First-principles data

The reaction Al(iBu)3 → C12H26Al* + H* (by C-H scission; Al(iBu)3 = triisobutylaluminium) on bare W(110) surface (supercell area of 1.48 nm²) was studied in r²SCAN+rVV10, where its q_Bader of the reacting W atom at the transition state equals 0.23 e, its q_Bader of the reacting C atom at the transition state equals -0.89 e and its q_Bader of the reacting H atom at the transition state equals -0.26 e.